First-principles data

A surface Mo atom (bonded to 2 O and 10 Mo, and to F of the adsorbate; 1.1 Å below the adsorbate-free surface's top heavy atom) beside intact adsorbed HfF4 on Mo(110)-(2×1)-O (θ = 1/2, 3-fold hollow sites) (adsorbate coverage of 0.89 per nm²) was studied in r²SCAN+rVV10, where its shortest bond length Mo-O equals 2.06 Å, its longest bond length Mo-O equals 2.13 Å, its shortest bond length Mo-Mo equals 2.56 Å, its longest bond length Mo-Mo equals 3.26 Å and its bond length Mo-F (to the adsorbate) equals 2.49 Å.